PBEsol run on CsAgTeCl6(11-20) (P312, #149), film thickness 3.5 Å finished: ionization potential = 5.90 eV